Ba3Ti3O8 [C2/m, No. 12], +2% uniaxial strain along [100] by DFT-r2SCAN -> mean density of states in a window of roughly ±0.4 eV centred on E_F 0.248 states/eV per atom, DOS spin polarization near E_F 64.71 %, maximum spin magnetic moment on a single atom 0.586 μ_B
InWO3 [Pm-3m, No. 221], -1.5% uniaxial strain along [001] by DFT-PBEsol -> energy relative to the unstrained structure 3.286 meV/atom, σ (uniaxial, tension positive) -5.589 GPa
AgCu5Sn2 [Pmm2, No. 25], +1.6% biaxial strain in the (001) plane by PET-OMAD-S (machine-learned potential) -> volume 14.7 Å³ per atom
ordered CdS0.6Se0.4 [R3m, No. 160], -0.75% uniaxial strain along [0001] by DFT-PBEsol -> hole effective mass m_h* harmonically averaged over directions 0.247 m_0, energy relative to the unstrained structure 0.363 meV/atom, σ (uniaxial, tension positive) -0.479 GPa
NaAuF4 [I4/mcm, No. 140], +2% biaxial strain in the (110) plane, other dimensions held by DFT-PBE (remark: doubtful) -> hole effective mass m_h* harmonically averaged over directions 2.607 m_0
Pb11Bi [Pmm2, No. 25], -0.8% uniaxial strain along [001] by PET-MAD-S 1.6 (machine-learned potential) -> volume 31.4 Å³ per atom
PbSnO2, sheet, +1% biaxial strain in its plane by WC -> energy relative to the unstrained structure 1.114 meV/atom, mean in-plane stress (σ_xx + σ_yy)/2 (negative in compression) 0.636 N/m
PbFe2TiO6 [R3, No. 146] by SevenNet-l3i5 (machine-learned potential) -> lowest q = 0 optical phonon frequency ν_opt (minus sign if imaginary) 79.52 cm^-1